* Cl-terminated Si(001)-(2×1), reaction GeH2(g) + Cl* → GeH2Cl* (insertion in a surface bond) at a surface Ge atom next to Ge, 2.36 nm² cell: r2SCAN+rVV10 (remark: not checked against measurements) adsorption energy before reaction (negative if bound) -0.59 eV, reaction energy (from the separated reactants to the product) -2.35 eV
* Al3Sc (scandium trialuminide) in #221, substitutional W on the Sc site at a superlattice intrinsic stacking fault on the (111) plane, with a shift of 1/3[-1-12]: r2SCAN (remark: not checked against measurements; the reference site may not be converged) segregation energy (on the site nearest the fault plane, negative if bound) -0.172 eV, segregation energy (on the lowest site near the fault, negative if bound) -0.180 eV, change in the fault energy per 1% of sites (estimated for a dilute random solution) -1.2 mJ/m²
* the reaction CH2NH2* → CHNH2* + H* on Si-terminated CoSi2(111): RPBE//rev-vdW-DF2 (remark: not checked against measurements) reaction energy (each species adsorbed separately) 0.12 eV
* gas-phase reaction CrO2(OiPr)2 → CrO2(OiPr) + OiPr: a collision-limit estimate on ωB97M-V//PBE0-D3(BJ) (remark: not checked against measurements; unsure, as CCSD(T) disagrees) log10 of an upper bound on the high-pressure rate constant in s⁻¹ (200 °C) -9.9, log10 of an upper bound on the high-pressure rate constant in s⁻¹ (300 °C) -4.5, log10 of an upper bound on the high-pressure rate constant in s⁻¹ (400 °C) -0.7
* amorphous ternary oxide containing indium and gallium in a mole ratio of 1 to 1, O atom (bonded to 1 In and 2 Ga; to 1 In and 3 Ga without the defect; 2.20 Å from the defect) at an O vacancy holding two H (charge +2; as one H on metal and a hydroxyl; the missing O was bonded to 1 In and 2 Ga; nearest metals In at 2.0 Å, Ga at 2.2 Å, Ga at 2.2 Å, Ga at 3.2 Å and In at 3.3 Å): LAK on r2SCAN geometries (remark: such values missed their lab check; a learned potential made the glass; the structure isn't a minimum in HSE06) quadrupole coupling C_Q of ¹⁷O 4.01 MHz
* H2(ad) on a Rh(111) slab preloaded with 2.5 C5H4Et groups per nm², 1.57 nm² cell: rev-vdW-DF2 (remark: this method missed its lab check on clean surfaces; an adsorbed state may be short-lived; it may split as it lands) adsorption energy (negative if bound) -0.05 eV
* amorphous phase of InGaZnO4 (270 K/ps quench), O atom (bonded to 1 In, 1 Ga and 1 Zn; 2.83 Å from the defect) at interstitial H (charge -1; as H on metal; nearest metals Zn at 1.7 Å, In at 1.8 Å, Ga at 2.5 Å, Zn at 3.3 Å and Zn at 3.3 Å): HSE06 on r2SCAN geometries (remark: such values missed their lab check; a learned potential made the glass; usually not the lowest form at this charge) quadrupole coupling C_Q of ¹⁷O 5.36 MHz
* Mo (molybdenum) in #229, freestanding 2.9-nm-thick (110)-oriented thin film, 13 atomic layers, 300 K, current along [1-1-1]: RPBE on rescaled r2SCAN geometries (remark: not checked against measurements) ballistic conductance per width (Fermi level shifted by -0.2 eV) 43.8 G₀/nm, ballistic conductance per width (Fermi level shifted by -0.1 eV) 46.0 G₀/nm, ballistic conductance per width (Fermi level shifted by +0.1 eV) 49.9 G₀/nm, ballistic conductance per width (Fermi level shifted by +0.2 eV) 53.9 G₀/nm